- Fe2O(AsO4) (Pnma): a study of an altermagnet's splitting in HSE06 (with r2SCAN+U's k-mesh correction) (remark: from a coarse k-mesh) HSE06 mean altermagnetic band splitting 0.001 eV